Simulation summary

When lithium calcium silicate (Li₂CaSiO₄) (I4̄2m) (ion: Li, by: vacancy, directions: 1) is calculated with r2SCAN (on a learned potential's structures, which DFT didn't relax again where its forces were small, with any size correction from that potential's own relaxations), the E_m(V_Li) along the lowest-barrier path is 0.95 eV.